Computed values

Formula; Method; Remark; Migration barrier on the upper terrace, by hopping [eV]; Barrier to adatom hopping along the ascending step edge, on the lower terrace side [eV]; Activation energy for hopping down over the step edge, starting at the upper edge [eV]; ΔE_ES for the hopping mechanism, E_TS(descent) − E_TS(terrace) [eV]; Exchange barrier for interlayer transport down the step, measured from the upper-edge site [eV]; ΔE_ES for the exchange mechanism, E_TS(descent) − E_TS(terrace) [eV]
isolated Ta adatom at the B-type step (triangular microfacet) on Cu(111); RPBE; "the same calculation in r2SCAN+rVV10 missed its lab check on barriers; the adatom is metastable, as it's lower once it enters or rearranges the surface; functionals disagree on its spin"; 0.074; 0.303; 0.939; 0.865; 0.034; -0.040
Rh/Rh(111), single adatom at an A-type step with alternating Rh and W edge atoms; RPBE; "the same calculation in r2SCAN+rVV10 missed its lab check on barriers; the added element's arrangement is assumed"; 0.240; 1.103; 0.327; -0.753; 0.345; -0.735